First-principles data

BaZnSbH [P4/nmm, No. 129]
functional: DFT (r2SCAN)
formation energy: -0.69 eV per atom

Li4PdSnO6 [C2, No. 5]
functional: DFT (r2SCAN)
G: 59.3 GPa
Young modulus: 150 GPa
lateral contraction ratio ν: 0.26
ρ: 5.09 g/cm3
bulk modulus B: 103 GPa
universal anisotropic index: 1.1

ordered Zr1.5Ti0.5Rh [P4/mmm, No. 123]
functional: DFT (r2SCAN)
EFG tensor eigenvalue V_zz for Ti: 4.67 ×10²¹ V/m²
EFG asymmetry (Ti): 0.00
magnitude of C_Q(Ti): 27.9 MHz
highest ν_NQR(Ti): 5.97 MHz
EFG tensor eigenvalue V_zz for Rh: -5.45 ×10²¹ V/m²
EFG asymmetry (Rh): 0.00

ordered Hg0.25Zn0.75S [Pmn21, No. 31]
functional: DFT (r2SCAN)
electron density-of-states effective mass: 0.18 m₀
effective density of states in the conduction band at room temperature: 1.9e+18 per cm³
splitting between the lowest and second-lowest conduction bands: 0.84 eV
hole eff. mass: 0.97 m₀
m_dh*: 1.2 m₀
N_v at room temperature: 3.2e+19 per cm³